* InGaAlN3 (Cm, #8), Cm ordered phase, 57% dissimilar pairs: MACE-MPA-0 (machine-learned potential) heat of formation -0.6 eV per atom
* ordered Sn0.5Ge0.5Te (R-3m, #166), +6.75% [1-100]/[0001] shear strain: DFT (PBEsol) E(ε) − E(0) 24.69 meV atom⁻¹, σ_shear 4.209 GPa
* CdBiS2Cl (Pnma, #62), under biaxial strain of -3% in the (100) plane: DFT (PBE) harmonic mean of the directional hole effective masses 3.709 mₑ, E(ε) − E(0) 8.026 meV atom⁻¹, average in-plane stress (σxx + σyy)/2 (tensile > 0) -1.749 GPa
* platinum disulfide, two-dimensional crystal: DFT (PBE) (remark: without LO-TO splitting) top zone-centre optical mode 329 cm^-1
* ScGa2AlO6 (R3, #146): GW (G₀W₀@PBE) calculated bandgap energy 6.1 eV
* Sr5Mn2BiO10 (I4/mmm, #139): PBE+U lattice constant a 5.452 Å, c-axis lattice parameter 17.71 Å
* Y2Bi2AsCl (P3m1, #156), lattice fixed to that of Y2Bi2PCl: optB88-vdW near-Fermi-level density of states (DOS, window half-width ≈ 0.4 eV) 0.677 states/eV per atom
* MgPbO2, two-dimensional crystal, in-plane strain: +2%, biaxial: PET-OMat-S (machine-learned potential) E(ε) − E(0) 9.074 meV atom⁻¹, mean normal membrane stress (tension positive) 5.104 N/m
* RuFeS4 (P2/m, #10), under biaxial strain of +0.5% in the (010) plane: GW (G₀W₀@PBEsol) calculated bandgap energy 0.6 eV
* HfTaN2 (P-6m2): PET-OMat-S (machine-learned potential) volume 11 A^3/atom
* CdMg2ZnS3Se (Cm): DFT-LDA harmonic mean of the directional hole effective masses 0.432 mₑ
* MgCdPb2O4 (I4mm, #107): rVV10 (remark: doubtful: the gap is so narrow that the bands may be inverted) harmonic mean of the directional hole effective masses 1.145 mₑ